r²SCAN+rVV10 predicts that P21/c Hf₀.₅Zr₀.₅O₂ with 6.25% of the cations replaced by Y, charge-balanced by O vacancies at 1.56% site concentration (clamped to the polar phase's (111) plane at +3% biaxial strain, in its own lowest orientation, one quasi-random Hf15Zr15Y2O63 cell) (remark: not checked against measurements) has an energy relative to the polar Pca21 film of -35.6 meV per formula unit.
harmonic transition-state theory on r²SCAN+rVV10//rev-vdW-DF2 predicts that the reaction (Cp)* → CHCHCHCHCH* on Al-terminated θ-CuAl2(001) (remark: the same calculation in rev-vdW-DF2 missed its lab check on barriers) has a log10 of the forward rate constant in s⁻¹ (200 °C) of -2.7, a log10 of the forward rate constant in s⁻¹ (300 °C) of -0.1, a log10 of the forward rate constant in s⁻¹ (400 °C) of 1.7 and a log10 of the backward rate constant in s⁻¹ (300 °C) of -0.6.
r²SCAN+rVV10//rev-vdW-DF2 predicts that CH₂* → CH* + H* on Ir(211) (remark: the same calculation in rev-vdW-DF2 missed its lab check) has an activation barrier from the adsorbed reactant of 0.47 eV.
HSE predicts that interstitial H near the interface of amorphous Al2O3 on amorphous InGaZnO4 (1.7 Å into the amorphous InGaZnO4 from interface 1, bonded to 1 O at charge +1, bonded to 1 Ga + 1 In at charge -1) (remark: one site in one model; shallow levels aren't counted) has a stable charge across the gap of amorphous InGaZnO4 of 1 e.
transition-state theory on r²SCAN+rVV10 (no better than guessing on published processes) gives the initial uptake of W(CO)6 with no inhibitor on bare TiN(100) vs. amorphous SiO₂ (4.1 OH nm⁻²) (precursor at 10 Pa) (remark: this method missed its lab check on sticking probabilities; first steps on ideal surfaces, not a film's selectivity; one patch of a glass that a learned potential made; the slab has a lower form; this approach missed its lab check on selectivity) a log10 of the uptake rate on TiN(100) over that on SiO2 (150 °C) of 12.5.
r²SCAN-D4/SMD//B3LYP-D4 gives Si nitride Si-N bond cleavage by HF₂⁻ (SiF₃-NHSi(OH)₃ cluster, aqueous phase) (3 further explicit waters, etchant at 1 mol/L, associative path) (remark: this method missed its lab check; the vibrations don't confirm a saddle) a Gibbs energy of the first transition state relative to the separated reactants (Si-F forms and H transfer, 25 °C) of 11.4 kJ/mol.
HSE06 on r²SCAN geometries gives an O atom (bonded to 3 In; to 4 In and 1 Ga without the defect; 3.53 Å from the defect) at an O vacancy holding two H (charge +2; as one H on metal and a hydroxyl; the missing O was bonded to 1 In and 2 Ga; nearest metals Ga at 1.8 Å, Ga at 1.9 Å, In at 2.4 Å, Ga at 3.4 Å and In at 3.8 Å) in amorphous In-Ga oxide (In:Ga = 1:1) (remark: such values missed their lab check; a learned potential made the glass) a quadrupole coupling C_Q of ¹⁷O of 5.67 MHz.
ωB97M-V//ωB97X-D3(BJ) predicts that the gas-phase dissociative ionization e⁻ + AlMe2Cl → AlMeCl⁺ + CH3 + 2 e⁻ (remark: not checked against measurements) has a thermochemical threshold energy at 0 K of 10.45 eV.
transition-state theory on optB88-vdW//r²SCAN+rVV10 predicts that diethylzinc adsorbed on a full inhibitor layer of aniline (bound by aniline → C6H6N* + ½ H2; 2.6 per nm²) on bare Mo(110) (1.54 nm² cell, gas at 10 Pa) (remark: not checked against measurements; its electronic state is in doubt; with estimated vibrations) has a log10 of the equilibrium fractional coverage by the intact molecule, ignoring reactions (250 °C) of -7.0.
r²SCAN+rVV10 predicts that an M-phase (P21/c) Hf₀.₅Zr₀.₅O₂ (1̄11) film with 5 layers of metal ions and vacuum on both sides (Hf and Zr in alternate planes, with 3 H2O taken up on each face per 44 Å² cell) (remark: not checked against measurements) has a change from the bulk in the spacing between cation layers 1 and 2 (counted from the surface, mean of both faces) of -0.1 % and a change from the bulk in the spacing between cation layers 2 and 3 (counted from the surface, mean of both faces) of 0.2 %.
PBEsol + Boltzmann transport with a constant relaxation time gives Ni5Al3 (space group Cmmm) (r2SCAN structure, axes c < a < b) (remark: the same calculation in r2SCAN missed its lab check on Hall coefficients for a constant mean free path) an ordinary weak-field Hall coefficient at 295 K (negative if electron-like) (field along a) of -0.621 ×10⁻¹⁰ m³/C, an ordinary weak-field Hall coefficient at 295 K (negative if electron-like) (field along b) of -2.80 ×10⁻¹⁰ m³/C, an ordinary weak-field Hall coefficient at 295 K (negative if electron-like) (field along c) of -0.529 ×10⁻¹⁰ m³/C and an ordinary weak-field Hall coefficient at 295 K (negative if electron-like) (averaged over directions) of -1.32 ×10⁻¹⁰ m³/C.
r²SCAN predicts that a Ga atom (neighbours O at 1.83, 1.86, 1.88 and 1.89 Å; nearest metal Ga at 3.10 Å; 2.83 Å from the defect) at interstitial H (charge 0; as H on metal; nearest metals Zn at 1.8 Å, Ga at 2.5 Å, Ga at 2.6 Å, Ga at 2.8 Å and Zn at 2.9 Å) in amorphous InGaZnO4 (remark: a learned potential made the glass; the structure isn't a minimum in HSE06; this form is never the stable one in HSE06) has a net s spin on the atom (in its PAW sphere) of -0.001 electrons, a net p spin on the atom (in its PAW sphere) of -0.002 electrons and a net d spin on the atom (in its PAW sphere) of 0.000 electrons.